DFT results

compound  symmetry  method  lattice parameter a [Å]  lattice parameter c [Å]  calculated density [g/cm3]  avg. NN distance rNN [Å]  shortest Se nearest-neighbour distance [Å]  longest Se–neighbour distance in the first coordination sphere [Å]
PbHgSSe  R3m  DFT (PBEsol)  4.115  19.76  8.916  2.837  2.852  3.012